Calculated properties

Formula & Symmetry & Case & Method & Remark & Result \\
\hline
orthorhombic NiSeO$_{4}$ & Cmcm & - & Meep, on r2SCAN+U with the gap of HSE06 & - & WGP extinction ratio at 248 nm 0.4 dB; wire-grid polarizer transmittance at 248 nm 99 % \\
orthorhombic NiGa$_{2}$O$_{4}$ (nickel gallium oxide) & Imma & - & r2SCAN+U with independent particles and r2SCAN+U's gap, at long wavelengths & - & independent-particle birefringence Δn in the long-wavelength limit 0.014; static refractive index in the independent-particle approximation 2.01 \\
rhombohedral Bi$_{4}$Te$_{3}$S$_{3}$ & R3m & - & rev-vdW-DF2 & - & net spin moment 0.0 μB per atom \\
tetragonal AgZn$_{2}$InS$_{4}$ (silver zinc indium sulfide) & I$\bar{4}$2m & - & r2SCAN's bands fitted to HSE06's (with spin-orbit coupling) & - & HSE06+SOC band gap of the bands used 2.17 eV \\
orthorhombic VMnB$_{3}$ (vanadium manganese boride) & Cmcm & - & r²SCAN & - & G 232 GPa; Young's modulus of elasticity 538 GPa \\
tetragonal W$_{3}$B$_{2}$ (tungsten boride) & P4/mbm & (201) surface plane & r²SCAN & - & WF 4.8 eV \\
tetragonal Sr-Ag-Bi compound SrAg$_{2}$Bi$_{2}$ & P4/nmm & - & r²SCAN & - & enthalpy of formation -0.4 eV/atom \\
orthorhombic RbZnScTe$_{3}$ (rubidium zinc scandium telluride) & Cmcm & (010) surface plane & r2SCAN+rVV10 & - & surface energy per unit area 0.3 J/m^2 \\
tetragonal Mg$_{2}$CdZnO$_{4}$ (magnesium cadmium zinc oxide) & I$\bar{4}$2m & - & HSE & - & calculated minimum vertical gap between the valence and conduction bands 3.00 eV; bandgap calculated with spin–orbit coupling (SOC) 2.99 eV; crystal density 4.69 g/cm³; energy above the lowest-energy combination of other phases 76 meV atom⁻¹ \\
cubic Mg-Ni-Sn compound MgNi$_{2}$Sn & Fm$\bar{3}$m & - & r2SCAN+rVV10 & - & enthalpy of formation -0.2 eV/atom \\
cubic BaSrInSbO$_{6}$ & F$\bar{4}$3m & - & ensemble Monte Carlo (on r2SCAN's valleys corrected by HSE06) & with imaginary phonons left out & electron drift velocity v$_{d}$ at E = 300 kV/cm 2.26 10⁷ cm/s \\
orthorhombic Ta$_{4}$SnC$_{2}$ (tantalum tin carbide) & Cmcm & - & r²SCAN & - & G 82 GPa; Young's modulus of elasticity 219 GPa \\
tetragonal ZrGeSb & P4/nmm & spin-orbit: if heavy & the bands' velocities (r2SCAN, with PBEsol's spin-orbit correction) & - & ħω_p (r2SCAN, incl. any SOC correction) 4.33 eV \\
avicennite (Tl$_{2}$O$_{3}$) & - & - & r2SCAN+rVV10 & - & G 34 GPa; Young's modulus of elasticity 94 GPa \\
tetragonal PtVO$_{4}$ (platinum vanadium oxide) & I4$_{1}$md & - & r²SCAN & - & phonon MFP at 50% of cumulative κ$_{L}$ at 300 K from the Boltzmann transport equation with r2SCAN 81.5 nm; Γ$_{4ph}$/Γ$_{total}$ of heat-carrying phonons at 300 K (r2SCAN, BTE) 4.2 % \\
ReOs3 & Pm-3m & - & r²SCAN & - & net spin moment 0.0 μB per atom \\